compound, space group, method, volume [Å³ per atom]
TaTiCo2, P4/mmm, r2SCAN, 13.5
URhIn, P-62m, PBEsol, 20.0